Simulation summary

- V₂Sr₂O₇ in P1̄: HSE06 lattice constant a 6.847 Å, lattice constant b 7.161 Å, lattice constant c 7.263 Å
- Zn2SeTe in R3m, neutral Te-on-Zn antisite (next to 1 Se and 3 Te), 28-atom cell: DD-RSH-CAM computed widest gap near the Fermi level 1.550 eV, computed gap between filled and empty levels 1.550 eV [measured: undoped ZnSe0.5Te0.5 (alloy, F-43m): band gap 2.12 eV]
- ScAl2 in P6/mmm, (11-20) surface, 8.9 Å film: HSE06 (remark: doubtful: it includes the strain energy of another functional's geometry) surface energy 1.31 J/m2
- GaZnTi, slab model of the (112̄0) surface, thickness of about 8 Å, with substitution of the outermost Ga by Al: PBEsol work function 4.58 eV
- SnIn₂AgAu₂ in P4̄m2, neutral Sn antisite on the Ag site, 24 atoms per supercell: HSE06 (remark: doubtful) density of states within about 0.4 eV of the Fermi level 0.282 states/eV per atom
- SbSeCl in C2/m, atomically thin sheet, 1L nanosheet: HSE06+D3 electron affinity 4.66 eV
- scheelite SrWO4 in I41/a, Lu substituting for Sr, 10% Lu: r2SCAN+rVV10 net spin moment of the cell 1 μB
- Sc2Pd12BiSb in I4/mmm: r2SCAN volume 16.2 Å³/atom
- ZnCu₂RuY₄ in R3̄m, (112̄0) surface, 7.3 Å thick film: r2SCAN+D3(BJ) density of states within about 0.2 eV of the Fermi level 0.746 states/eV per atom
- GaIn₂Te₂Se in I4mm, (1 0 0) surface, 6.3 Å thick film: HSE06 density of states within about 0.2 eV of the Fermi level 0.218 states/eV per atom
- GaFeMnCr in F4̄3m, neutral H interstitial, 32 atoms per supercell: LDA density of states within about 0.4 eV of the Fermi level 0.994 states/eV per atom
- ordered Hf₀.₈Zr₀.₂S₁.₆Te₀.₄ in P3m1, Se dopant on a S site (site 2 of 8), substitution level 1/24: r2SCAN+D3(BJ) substitution energy 0.48 eV